| Compound | Case | Theory | Remark | Result |
|---|---|---|---|---|
| gaseous CH2FCHF2 | name: 1,1,2-trifluoroethane | ωB97M-V//ωB97X-D3(BJ) | - | F 2p character of the orbital vacated on vertical ionization 52 %; C 2p character of the orbital vacated on vertical ionization 30 %; H 1s character of the orbital vacated on vertical ionization 15 %; rms radius of the hole orbital for vertical ionization 1.6 Å |
| α-quartz silicon dioxide | Ge at the Si position (Ge_Si), charge -1, spin 1/2, about C1 symmetry, nucleus: O with 2 Si at 1.60 to 1.63 Å, 3.29 Å from the atom with the most spin | DFT-HSE06 | a lower, rearranged state exists | ¹⁷O Fermi contact term -14.3 MHz; anisotropic ¹⁷O hyperfine coupling constant b (A∥ = a + 2b) -1.14 MHz; ¹⁷O quadrupolar coupling constant CQ -5.67 MHz; quadrupole asymmetry parameter 0.15; net spin within the atom's Voronoi cell 0.024 electrons; atomic s spin population ρs (PAW sphere) 0.002 electrons |
| solution-phase reaction H3PO4 + SiH3(NHSiH3) → SiH3(NH2) + P(O)(OH)2(OSiH3) (solvent: water) | undissociated molecules at 1 mol/L in pure water, no explicit solvent | DLPNO-CCSD(T)/CBS//B3LYP-D4 plus ωB97M-V/SMD solvation | checked against only a few measurements | ΔG at 25 °C -27.9 kJ/mol |
| amorphous Si3N4 with 4.3 NH2 and 4.3 NH per nm² | reaction N-H* + Ru(tmm)(CO)3 → N-Ru(CO)3(tmm·H)* (Ru(tmm)(CO)3 = tricarbonyl(trimethylenemethane)ruthenium) at a full inhibitor layer of butyltrihydroxysilane (bound by Si(nBu)(OH)3 + NH2* → SiC4H11O3* + NH3; 3.4 per nm²), less one molecule per cell,, 1.16 nm² cell, gas at 10 Pa | transition-state theory on HSE06-D3(BJ)//r2SCAN+rVV10 | not checked against measurements; its edge-sharing tetrahedra may be unusually reactive; one patch of a glass that a learned potential made; the product can fall back, so it assumes a further step that takes 1 s; the reference layer relaxed to a lower form; the slab has a lower form; with estimated vibrations | lg(r_net / s⁻¹) per site, competing pathways excluded, T = 150 °C -22.2; lg(r_net / s⁻¹) per site, competing pathways excluded, T = 250 °C -20.6; lg(r_net / s⁻¹) per site, competing pathways excluded, T = 350 °C -19.4 |